{"formula": "Pd2Ga2Al", "sg": "#164", "xc": "LDA", "volume [Å^3/atom]": 15.5}
{"formula": "Pt2CuIn", "sg": "Fm-3m", "xc": "PET-MAD-S 1.6 (machine-learned potential)", "volume [Å^3/atom]": 15.4}
{"formula": "ordered Sn0.9Si0.1", "sg": "#160", "case": "(0001) plane strained biaxially by +2%", "xc": "HSE06", "volume [Å^3/atom]": 34.6}
{"formula": "SeAt", "sg": "#2", "xc": "HSE06+D3(BJ)", "volume [Å^3/atom]": 38.7}
{"formula": "BaPb2MgO", "sg": "P4/mmm", "xc": "MACE-MPA-0 (machine-learned potential)", "volume [Å^3/atom]": 27.7}
{"formula": "In3Sn", "sg": "#221", "xc": "PET-OMat-S (machine-learned potential)", "volume [Å^3/atom]": 27.7}
{"formula": "NiAu3", "sg": "C2/m", "xc": "EAM (force field)", "volume [Å^3/atom]": 15.7}
{"formula": "CsYTe2", "sg": "#160", "xc": "vdW-DF3-opt1", "volume [Å^3/atom]": 38.1}
{"formula": "MnVCo6Al4", "sg": "#139", "xc": "r2SCAN", "remark": "doubtful", "volume [Å^3/atom]": 11.6}
{"formula": "B4P2AsSb", "sg": "#156", "xc": "PET-OMat-S (machine-learned potential)", "volume [Å^3/atom]": 13.9}
{"formula": "ZrAuCu4", "sg": "#216", "case": "(111) plane strained biaxially by +1.6%", "xc": "HISS", "volume [Å^3/atom]": 14.3}
{"formula": "MgAgP", "sg": "#129", "xc": "PBEsol", "volume [Å^3/atom]": 17.3}
{"formula": "GaAl2N3", "sg": "#164", "case": "+2% strain applied along the [11-20] axis", "xc": "PBEsol", "volume [Å^3/atom]": 8.8}
{"formula": "ordered Ba0.5Sr0.5GeO3", "sg": "#225", "xc": "HSE06", "volume [Å^3/atom]": 11.4}
{"formula": "Al5InAs6", "sg": "#162", "xc": "PBEsol", "volume [Å^3/atom]": 18.9}
{"formula": "ordered SrCaMgSbAs0.5P0.5", "sg": "#8", "xc": "MACE-MPA-0 (machine-learned potential)", "volume [Å^3/atom]": 28.7}